First-principles data

With DFT (r2SCAN), we obtain for the (010) surface of Cu3BiS4 (Pmn21) (13.0 Å film) a DOS within ~0.2 eV of EF of 0.739 states/eV per atom.
With r2SCAN+D4, we obtain for Rb2CaZn2Se2S2 (Cm) a volume of 26 Å³ per atom.
With DFT (r2SCAN), we obtain for Ti3RhCo8 (P2/m, #10) (remark: doubtful) a G_Hill of 50.50 GPa, a VRH Young's modulus of 139.7 GPa, a largest local magnetic moment (spin contribution) of 1.571 Bohr magnetons, a Poisson's ratio (Hill) of 0.383, a longitudinal sound velocity vl (polycrystalline) of 5.647 km s⁻¹ and a shear sound speed (polycrystalline) of 2.462 km s⁻¹.
With DFT (r2SCAN), we obtain for Mo2P3As (Cm, #8) a cell length a of 11.36 Å, a b lattice parameter of 3.182 Å, a lattice parameter c of 5.079 Å, a theoretical density of 6.507 g/cc, a ⟨dNN⟩ of 2.307 Å and a lattice angle β of the conventional cell of 90.80 degrees.
With DFT (r2SCAN), we obtain for a neutral In vacancy defect (Vac_{In}) (site 1 of 2) in In4Al3As7 (Imm2, #44) (28-atom cell, chemical potentials of the pure elements) an E_form of 4.0 eV.
Calculations on a neutral native Te interstitial (Te_{i}) in MgZn7Se2Te6 (P1, #1) (32-atom simulation cell) with HISS yield a computed largest eigenvalue gap in the neighborhood of the Fermi level of 2.397 eV and a computed E_gap (HOMO-LUMO) of 2.397 eV.
With DFT (r2SCAN), we obtain for Ga substituting for Al (Ga_{Al}) in Zr3Ta2AlC2 (P3m1, #156) (1 of 4 replaced) a cell length a of 3.197 Å, a lattice parameter c of 14.97 Å, an average nearest-neighbor distance at the 12-coordinate dopant site of 3.064 Å and a volume change per atom of -0.132 %.
With DFT-PBEsol, we obtain for Fe3CoPtNi(110) (P4mm, #99) (3.7 Å slab) a ⟨dNN⟩ of 2.400 Å, a film thickness measured between the outermost atomic centers of 1.922 Å and a minimum interatomic distance of 2.351 Å.
Calculations on Cd substituting for Zn in Cu2ZnSiSTe3 (Cm) (1 in 4) with GW (G0W0@r2SCAN) yield a computed largest eigenvalue gap in the neighborhood of the Fermi level of 0.811 eV and a computed E_gap (HOMO-LUMO) of 0.811 eV.
Calculations on the (100) surface of YNiCuSi2 (I-4m2) (5.9 Å film) with DFT (r2SCAN) yield a ⟨dNN⟩ of 2.409 Å, a film thickness measured between the outermost atomic centers of 4.355 Å and a minimum interatomic distance of 2.225 Å.
Calculations on Sc2Se3 (P2_1/m, #11) with DFT (r2SCAN) yield a volume of 25 Å³ per atom.
Calculations on a neutral Sc vacancy defect (Vac_{Sc}) (9-fold site) in Sc5Co2As (Fmmm, #69) (32-atom simulation cell) with hybrid DFT (HSE06) yield a DOS within ~0.4 eV of EF of 0.598 states/eV per atom.
With DFT (r2SCAN), we obtain for S substituting for N (S_{N}) (site 1 of 2) in Zr7C3N4 (C2/m, #12) (1 of 12 replaced) a cell length a of 5.728 Å, a b lattice parameter of 3.306 Å, a lattice parameter c of 18.99 Å, an average nearest-neighbor distance at the 6-coordinate dopant site of 2.525 Å and a volume change per atom of 2.184 %.
Calculations on a neutral Nb vacancy (site 2 of 2) in TaNbP2 (C2) (36-atom cell) with DFT (r2SCAN) yield a mean radial displacement of the defect's first coordination shell (positive outward) of -0.020 Å and a maximum displacement of a host atom from its unrelaxed position of 0.066 Å.
With PET-OMat-S (machine-learned potential), we obtain for Sr2PdAg (P21/m) a bulk elastic modulus of 32 GPa.
With DFT (r2SCAN), we obtain for BaMgCuAs2 (I-4m2) a DOS within ~0.2 eV of EF of 0.488 states/eV per atom.
Calculations on InGa2Sb3 (Cmc21) with HISS+SOC yield a computed band-gap energy of 0.5 eV.
With PBEsol+DMFT, we obtain for MoInO4 (P21/c) a highest long-lived on-site d-electron moment in the paramagnetic (PM) phase of 0.543 Bohr magnetons, a max. d-shell μ_inst of 1.645 Bohr magnetons and a m*/m_band of 1.642.
Calculations on neutral antisite Fe on the Ga sublattice (Fe_{Ga}) in Sc3FeGa3Sn2 (P-62m, #189) (27-atom simulation cell) with r2SCAN+rVV10 (remark: doubtful) yield a DOS within ~0.4 eV of EF of 0.431 states/eV per atom, a spin polarization near the Fermi level of -3.28 %, a total magnetic moment per cell of 4.036 Bohr magnetons and a largest local magnetic moment (spin contribution) of 2.895 Bohr magnetons.
Calculations on Ga substituting for Zn (site 1 of 5) in FeZn13 (C2/m) (3.85% Ga) with BEEF-vdW yield a DOS within ~0.4 eV of EF of 0.297 states/eV per atom.
Calculations on a (100) film of ScHf2Zn9 (about 8 Å thick (on the ordered crystal's own axes), with Hg for the outermost Zn) with vdW-DF3-opt1 yield a DOS within ~0.2 eV of EF of 0.730 states/eV per atom.
Calculations on the (001) surface of BeP2 (P41212) (4.2 Å film) with hybrid DFT (HSE06) yield a computed smallest direct gap of 2.541 eV.
With DFT-PBEsol, we obtain for ScIrCoSn (F-43m) a C12 of 144.1 GPa, a C44 of 96.58 GPa, a largest local magnetic moment (spin contribution) of 0.994 Bohr magnetons, a Poisson's ratio (Hill) of 0.319, a longitudinal sound velocity vl (polycrystalline) of 4.949 km s⁻¹ and a shear sound speed (polycrystalline) of 2.550 km s⁻¹.
With DFT-PBEsol, we obtain for Zr substituting for Hf (Zr_{Hf}) (site 1 of 5) in Hf12In3Ga (P4/mmm, #123) (1 of 24 replaced) a DOS within ~0.4 eV of EF of 0.799 states/eV per atom.